Within r2SCAN+rVV10, a single Cu atom on unsupported pristine monolayer hexagonal BN at 4% equibiaxial tensile strain (where it lands) (remark: this method missed its lab check) is found to have a distance from the sheet's mid-plane of 2.07 Å.
Within r2SCAN, an O atom (neighbours Ga at 1.78 Å (which has 4 O), Zn at 1.98 Å (4 O), In at 2.08 Å (6 O); 3.25 Å from the defect) at an O vacancy holding one H (charge -1; as H on metal; the missing O was bonded to 2 Ga and 2 Zn; nearest metals Zn at 1.3 Å, Zn at 1.6 Å, Ga at 2.3 Å, In at 2.8 Å and Ga at 3.2 Å) in amorphous InGaZnO4 (cooled at 3 K/ps) (remark: such values missed their lab check; a learned potential made the glass; it may ionize in a larger cell; metals trap two of the electrons, and in HSE06 such forms are almost never as stable as charge +1) is found to have a quadrupole coupling C_Q of ¹⁷O of 4.76 MHz and a field-gradient asymmetry η of 0.50.
An O atom (bonded to 3 Ga; 3.31 Å from the defect) at an O vacancy holding one H (charge -1; as H on metal; the missing O was bonded to 3 Ga; nearest metals Ga at 1.8 Å, Ga at 1.9 Å, Ga at 2.4 Å, Ga at 3.3 Å and Ga at 3.6 Å) in amorphous Ga2O3 was studied in HSE06 on r2SCAN geometries (remark: such values missed their lab check; a learned potential made the glass; metals trap two of the electrons, and in HSE06 such forms are almost never as stable as charge +1), where its quadrupole coupling C_Q of ¹⁷O equals 5.74 MHz.
aqueous-phase [Pd(NH3)3(OH)]+ (square planar, singlet) was studied in ωB97M-V/SMD//B3LYP-D4 with no outer waters, where its lowest Wiberg bond order from Pd to ammonia equals 0.36, its highest Wiberg bond order from Pd to ammonia equals 0.37 and its Wiberg bond order from Pd to hydroxide equals 0.43.
SiHOCH(CH3)2 on Si-terminated C54-TiSi2(111) was studied in r2SCAN+rVV10//rev-vdW-DF2 (remark: the same calculation in rev-vdW-DF2 missed its lab check), where its formation energy (against CH4(g), H2O(g), SiH4(g) and H2(g)) equals 0.91 eV.
Within r2SCAN, 3C-SiC (space group F-43m) doped with 1.5×10²¹ cm⁻³ Te occupying 3.12% of the C sites (periodic array of neutral dopants, at the undoped r2SCAN lattice, no spin-orbit coupling) (remark: not checked against measurements; the mass is rough, as the band is strongly mixed) is found to have a band velocity relative to the undoped band's (corrected for the array's band folding, at the Fermi surface) of 0.99.
Within PBEsol, the band of the O-H stretch of hydrogen-bonded OH bonded to two Al and Hf (the higher in wavenumber of 2 such; one mode per cell) at the reacting site after the step O-HfCl3* + H2O → O-HfCl2(OH)* + HCl (earlier: HfCl4 binds at O-H and loses Cl as HCl) on hydroxylated α-Al2O3(0001) with a bridging OH density of 15.3 nm⁻² (1.4 nm² cell) (remark: the product may have lower forms) is found to have a mean length of the stretching bonds of 1.000 Å.
a neutral Sc atom interacting with a neutral In atom in vacuum (lowest electronic state found, the interaction energy over the bare nuclei's repulsion) was studied in scalar-relativistic r2SCAN (remark: not checked against measurements; the basis may hold a barely bound electron too tightly), where its screening function (0.25 Å apart) equals 0.178.
Within ωB97M-V/SMD//B3LYP-D4, the wet-etch reaction in which HF in water breaks the Si-Si bond of silicon modeled as a Si(OH)3-SiH3 cluster (1 further explicit water, etchant at 1 mol/L, associative path) (remark: this method missed its lab check) is found to have a gas-phase electronic part of the Gibbs energy barrier at 25 °C of 131.3 kJ/mol, a continuum solvation part of the Gibbs energy barrier at 25 °C of -76.2 kJ/mol, a zero-point part of the Gibbs energy barrier at 25 °C of 1.3 kJ/mol, a thermal enthalpy part of the Gibbs energy barrier at 25 °C of 1.3 kJ/mol and an entropic (-TΔS) part of the Gibbs energy barrier at 25 °C of 37.7 kJ/mol.
Within r2SCAN + Boltzmann transport with electron-phonon scattering, monoclinic CoHf2P (P2_1/m) (axes b < a < c) (remark: this method missed its lab check) is found to have a phonon-limited resistivity at 295 K (from the conductivity's mean over directions) of 43.3 μΩ cm and an electron mean free path at 295 K, as ρλ over the phonon-limited resistivity of 3.47 nm.
Within r2SCAN + Landauer transport, the Ta-terminated rock-salt TaN(111) / Si-terminated fluorite CoSi2(111) junction (listed from the bottom up, matched at 13:9 surface cells, strained by up to 0.3%, each crystal's close-packed rows turned from the last one's by 14°) (remark: this method missed its lab check on sharp joins of pure metals; an idealized interface) is found to have a specific resistance of 2.06 fΩ m², a mean electron reflection probability (incident from the lower TaN) of 79.8 %, a mean electron reflection probability (incident from the upper CoSi2) of 59.3 % and a Landauer conductance per area of 0.3383 ×10¹⁵ S/m².
Ga/P co-substituted anatase TiO2 with 1 Ga and 1 P on the Ti sublattice per 8 f.u. (lowest arrangement found, stress-free) was studied in LDA (remark: the same calculation in r2SCAN+rVV10 missed its lab check; these methods wrongly put other TiO2 phases below rutile), where its energy relative to the rutile phase equals 22.0 meV per formula unit.
Within r2SCAN with HSE06 band edges, N on O's site in MgAl2O4 spinel (Fd-3m) (in the growth that favours it most, with chemical potentials relative to the elements of -1.03 eV for N and -4.13 eV for O) (remark: not checked against measurements) is found to have a formation energy with Fermi level at valence band top (charge +2) of 0.30 eV, a formation energy with Fermi level at valence band top (charge +1) of 1.42 eV, a formation energy with Fermi level at valence band top (charge 0) of 3.06 eV, a formation energy with Fermi level at valence band top (charge -1) of 5.96 eV and a formation energy with Fermi level in mid gap of 2.37 eV.
Within r2SCAN+rVV10, a cluster of 5 palladium atoms on the ruthenium (0001) surface with a quarter monolayer of oxygen ordered (2×2) in hcp hollow sites (remark: the slab's magnetism may be an artefact; this method missed its lab check; reactions weren't searched for, so a lower one may exist) is found to have an energy of a form that breaks surface bonds, relative to the lowest intact form of -0.57 eV.
the dissociative attachment process e + SiOBr2 → Br + SiOBr⁻ in the gas phase was studied in ωB97M-V//ωB97X-D3(BJ) (remark: not checked against measurements), where its thermochemical threshold energy at 0 K equals 0.16 eV.
Within LDA, rutile TiO2 with 2 Y for Ti and 1 W for Ti in 8 formula units (lowest arrangement found, stress-free, space group Imm2, the ideal rutile cell's axes a ≤ b) (remark: not checked against measurements; undoped rutile TiO2 comes out much too soft; includes local shifts around the defects) is found to have a mean polar displacement of Ti along a of 0.032 Å, a mean polar displacement of Ti along b of 0.032 Å and a mean polar displacement of Ti along c of 0.000 Å.
Tetrakis(dimethylamido)hafnium adsorbed on a full inhibitor layer of (dimethylamino)trimethylsilane (bound by SiMe3(NMe2) + H* → SiC3H9* + C2H7N; 0.7 per nm²) on model SiOCH: methylated a-SiO2, 2.8 Si-CH3 nm⁻², 1.4 OH nm⁻² (1.45 nm² cell) was studied in optB88-vdW//r2SCAN+rVV10 (remark: not checked against measurements; one patch of a glass that a learned potential made; the slab may have a lower form), where its molecular adsorption energy (negative if bound) equals -1.16 eV.
Within r2SCAN+rVV10, one HCl molecule on free-standing monolayer h-BN with a ten-atom hole (two fused rings) whose 8 rim atoms each carry one H (the relaxed defect's two sides differ, and one is called the upper, at the transition state for passing through) is found to have a shortest distance from the molecule's H to the sheet's H of 1.95 Å, a Cl-H bond length in the molecule of 1.286 Å, a widening of the opening (mean in-plane move of the nearest atoms away from the guest) of 0.09 Å, a largest displacement of an atom of the sheet of 1.30 Å, a deformation energy of the sheet of 0.25 eV and a net spin moment of 0.00 μB.
Within transition-state theory on optB88-vdW//r2SCAN+rVV10 (no better than guessing on published processes), the initial uptake of (cyclopentadienyl)tris(dimethylamido)hafnium after the inhibitor diethyl sulfide (100 Pa; a full layer wherever it stays) on pair of bare Cu(111) and, as its reference, amorphous SiO2 with 4.1 OH/nm² (precursor at 10 Pa) (remark: r2SCAN+rVV10 missed its lab check on sticking probabilities; first steps on ideal surfaces, not a film's selectivity; one patch of a glass that a learned potential made; the slab has a lower form; this approach missed its lab check on selectivity; uptake on Cu(111) is rough) is found to have a log10 of the uptake rate on Cu(111) over that on SiO2 (150 °C) of -0.1, a log10 of the uptake rate on Cu(111) over that on SiO2 (250 °C) of -0.8 and a log10 of the uptake rate on Cu(111) over that on SiO2 (350 °C) of -1.6.
Within rev-vdW-DF2, adsorbed N2H4 on Mo(110) with preadsorbed Cl at 8.9 atoms/nm² (1.12 nm² cell) (remark: this method missed its lab check on clean surfaces; the layer rearranges into a higher form than its reference, and a lower one may exist) is found to have an adsorption energy (negative if bound) of -0.45 eV and a change in adsorption energy from the clean surface (positive if weaker) of 1.28 eV.
Within B2GP-PLYP-D3(BJ)//ωB97X-D3(BJ), the gas-phase dissociation BMe2(O2CH) → BMe(O2CH) + CH3 (remark: not checked against measurements) is found to have a bond dissociation energy at 0 K of 3.36 eV.
Within RPBE on r2SCAN geometries, amorphous Ti42C17N41 with one added Ir atom (relaxed from the largest voids, mean over sites) (remark: not checked against measurements; a learned potential made the glass) is found to have a solution energy (against bulk Ir) of 0.96 eV.
Within r2SCAN, an O atom (bonded to 3 In; 2.42 Å from the defect) at interstitial H (charge -1; as H on metal; nearest metals In at 1.8 Å, In at 2.1 Å, In at 2.7 Å, Zn at 3.1 Å and Zn at 3.4 Å) in amorphous ternary oxide containing indium and zinc in a mole ratio of 2 to 1 (remark: such values missed their lab check; a learned potential made the glass; usually not the lowest form at this charge; the sign means little, as η is near 1) is found to have a quadrupole coupling C_Q of ¹⁷O of 4.54 MHz and a field-gradient asymmetry η of 0.90.
Pt adatom on freestanding pristine 1H-MoS2 monolayer, biaxially stretched by 2% (at the transition state for passing through) was studied in r2SCAN+rVV10, where its distance from the sheet's mid-plane equals 0.27 Å, its Bader charge of Pt equals -0.07 e, its Hirshfeld moment of Pt equals 0.15 μB, its net spin moment equals 0 μB, its shortest Pt-S distance equals 2.27 Å and its shortest Pt-Mo distance equals 2.47 Å.
gaseous P2H4⁻ (doublet, anion of: diphosphane) was studied in ωB97X-D3(BJ) (remark: the ion is at best metastable), where its P-H bond length equals 1.421 Å and its P-P distance equals 2.865 Å.
Within PBE0-D3(BJ), gaseous Mn(iPr-amd)2 (iPr-amd: N,N'-diisopropylacetamidinato) is found to have a shortest Mn-N distance (centre to ligand) of 2.100 Å, a longest Mn-N distance (centre to ligand) of 2.104 Å, an intrinsic atomic orbital charge on the central Mn of 1.28 e and a Bader charge on the central Mn of 1.40 e.
SF6 on a-Si3N4 with 4.3 NH2 and 4.3 NH per nm² (coverage 0.86 per nm², intact) was studied in RPBE-D3//r2SCAN+rVV10 (remark: not checked against measurements; one small patch, and a learned potential made the glass; the surface is metastable, as it has a lower form), where its adsorption energy (negative if bound) equals -0.26 eV.
polar orthorhombic (Pca21) ZrO2 ((111) film at 0% biaxial strain, uniform polarization reversal with oxygen crossing the cation planes, through Pbcm) was studied in PBEsol (remark: the same calculation in r2SCAN+rVV10 missed its lab check; real films switch at far lower fields), where its intrinsic coercive field from the path's steepest slope (forward) equals 14.6 MV/cm and its intrinsic coercive field from the path's steepest slope (backward) equals 14.6 MV/cm.
antipolar orthorhombic (Pbca) ZrO2 with Si on 12.5% of the cation sites, with the dopants filling adjacent cation planes in turn, normal to the polar phase's c axis (stress-free, Zr28Si4O64 cell) was studied in r2SCAN+rVV10 (remark: not checked against measurements; the monoclinic phase is strongly distorted), where its energy relative to the monoclinic phase equals 65.8 meV per formula unit.
Within BEEF-vdW on rev-vdW-DF2 geometries, an ordered monolayer of the silanetriol C12H28O3Si (O-H* + R-Si(OH)3 → O-Si(OH)2R* + H2O, R = dodecyl) on 4H-SiC(0001), with one OH on each top Si atom (remark: this kind of calculation missed its lab check; on the hexagonally stacked one of this polytype's two terraces; the silanes aren't cross-linked) is found to have a packing density with the lowest energy per molecule (out of 3.49, 4.07 and 4.88) of 3.49 molecules/nm².
Al dissolved in hexagonal VN (P-6m2) (rich limits set by the pure elements or spontaneous vacancies, ignoring other compounds) was studied in optB86b-vdW on r2SCAN geometries (remark: the same calculation in r2SCAN missed its lab check; a structure wasn't relaxed in its final electronic state; this route is in doubt), where its equilibrium activation energy of diffusion by V vacancies, from its most stable site (V-rich) equals 6.79 eV, its equilibrium activation energy of diffusion by N vacancies, from its most stable site (V-rich) equals 7.60 eV, its equilibrium activation energy of diffusion by V vacancies, from its most stable site (N-rich) equals 4.06 eV and its equilibrium activation energy of diffusion by N vacancies, from its most stable site (N-rich) equals 15.81 eV.
Within r2SCAN-D4/SMD//B3LYP-D4 with 12 explicit outer waters, the aqueous equilibrium [Ru(C6H4O2)(H2O)4]⁺ ⇌ [Ru(C6H4O2)(OH)(H2O)3] + H⁺ (ligand, in any protonation state: catecholate) (remark: the same calculation in ωB97M-V/SMD missed its lab check; the method's mean absolute error on like measurements is 2.6 log units) is found to have a pKa at 25 °C of 3.2.